First-principles data

When the neutral cobalt vacancy (site 5 of 6) in Co₃Cu₂ (No. 8) (30-atom cell) is calculated with DFT (r2SCAN), the N(E) within ~0.4 eV of E_F is 0.739 states/eV per atom, the spin polarization near E_F is -62.72 %, the net μ_spin per cell is 31.79 μ_B and the largest local spin magnetic moment μ_spin is 1.977 μ_B.